Simulation summary

Crystal  Symmetry  Theory  Remark  Calculated onset energy in excess of the band gap Eg [eV]  Photon energy at which the direct absorption coefficient reaches 10 μm⁻¹ [eV]  α at 589 nm (direct transitions only) [per μm]  Limiting efficiency of a 0.5-micrometre-thick solar cell based on the direct absorption spectrum [%]
YCuS2  P212121, #19  r²SCAN shifted to the HSE06 gap  -  0.42  2.88  0.0054  10.9
BaGdCuTe2Se  Cmcm, #63  r²SCAN+rVV10 shifted to the HSE06 gap  -  0.51  2.71  3.2  17.4
Tl2NdBiS4  P2/m, #10  r²SCAN+rVV10 shifted to the HSE06 gap  4f levels left out  0.60  2.67  2.5  16.4
RbLaPuBr6  P-31c, #163  r²SCAN+rVV10 shifted to the HSE06 gap  -  0.01  1.65  15  28.2